First-principles data

The recoil ejection of SiF from the surface of F-modified H-Si(111) (originally one H on each top Si, 2.6 F/nm² in place of H) (kick along the outward normal to the group SiF as a whole, which has 3 Si-Si bonds to the surface and whose Si lies 1.62 Å below the highest atom, 1.15 nm² cell at 0 K) was studied in r²SCAN molecular dynamics (remark: not checked against measurements), where its residual outward E_trans of escaped SiF (est., E_recoil = 7.678 eV) equals 0.04 eV, its residual outward E_trans of escaped SiF (est., E_recoil = 8.1 eV) equals 0.46 eV and its residual outward E_trans of escaped SiF (est., E_recoil = 9.081 eV) equals 1.52 eV.